| compound | system | method | remark | aluminum-carbon distance in the activated complex (bond being broken) [Å] | net QTAIM charge on the adsorbate in the transition state [e] | E_ZPE(TS) − E_ZPE(IS) [eV] |
|---|---|---|---|---|---|---|
| the reaction Al(CH3)3* → Al(CH3)2* + CH3* on Al-terminated RuAl(100) precovered with 1.2 (EtCp) per nm² | 1.61 nm² cell | rev-vdW-DF2 | the barrier may be too high, as the path starts above the reactants' lowest state; the saddle has no imaginary mode on a rigid slab; the layer rearranges into a higher form than its reference, and a lower one may exist; the search may have missed a lower arrangement of the layer | 2.78 | -0.28 | -0.01 |